Computed values

Formula; Symmetry; Case; Method; Remark; Valence band maximum below the vacuum level [eV]
rutile-type calcium dichloride(101) slab; -; d_slab = 13.9 Å; GGA-PBEsol; -; 7.3
SbAsO3; P21/c; sheet, 3 layers; HSE06+D3; -; 6.5
Cs3H2F; I4/mmm; (110) surface, 12.2 Å film; TM; -; 3.1
CsLaTe2; R-3m; (11-20) surface, 7.0 Å film; r²SCAN; -; 4.0
TiSiO4; Cmmm; (010) surface, 6.3 Å film; GGA-PBEsol; -; 7.8
AgBr₃ (silver bromide); R-3m, rhombohedral; (11-20) surface plane, d_slab = 6.3 Å; GGA-PBEsol; -; 6.2
Li2WO4-IV; C2/c; (001) surface, 12.5 Å film; GGA-PBEsol; -; 7.2
4H-SiC; P63mc; (10-10) surface, 8.0 Å film, hydrogen-capped; HSE; -; 5.6
BaTeO4; P21/c; (001) surface, 13.5 Å film; r²SCAN; -; 5.6
Sn₄OF₆(010) slab; P2₁2₁2₁, orthorhombic; d_slab = 10.7 Å; LAK; -; 5.8
Th-Ni-Pb compound ThNiPb; F-43m, cubic; (110) surface plane, d_slab = 13.9 Å; r²SCAN; -; 3.6
RbNa4I5; C2/m; (010) surface, 4.6 Å film; r²SCAN; -; 5.9
BaMg₂S₃ (barium magnesium sulfide); Immm, orthorhombic; (010) surface plane, d_slab = 5.2 Å; HSEsol; -; 6.1
BaPdS2; Cmcm; (110) surface, 11.3 Å film; GGA-PBEsol; -; 3.4
Sn₂InSbTe₅; Cmc2₁, orthorhombic; nanosheet, 1 monolayer; vdW-DF-C09; -; 4.6
potassium iododichloride (KICl₂); P6₃/mmc, hexagonal; (11-20) surface plane, d_slab = 5.0 Å; DFT-LDA; -; 5.9
Mg₃MnO₄ (magnesium manganese oxide); I4/mmm, tetragonal; (100) surface plane, d_slab = 4.3 Å; r²SCAN; not the ground state; 2.9
CrI3; R-3; sheet, 2 layers; MVS; -; 6.4
Ba-Ca-Sn compound BaCaSn; -; (001) slab, approx. thickness 10 Å, Sr instead of the outermost Ba; GGA-PBEsol; -; 2.7
Mg₅CdS₆ (magnesium cadmium sulfide); C2/m, monoclinic; (010) surface plane, d_slab = 5.5 Å; DFT-LDA; -; 4.6
In₂GaPSb₂(11-20) slab; P3m1, trigonal; d_slab = 4.4 Å; HSEsol; -; 5.4
NaSnF₂Br(010) slab; P2₁/m, monoclinic; d_slab = 6.1 Å; MVS; -; 5.8
Ca₂HfO₄ (calcium hafnium oxide); Pbam, orthorhombic; (100) surface plane, d_slab = 14.2 Å; DFT-LDA; -; 6.0
sodium hydrogen fluoride (NaHF₂); Pnnm, orthorhombic; (001) surface plane, d_slab = 10.3 Å; r²SCAN; -; 8.6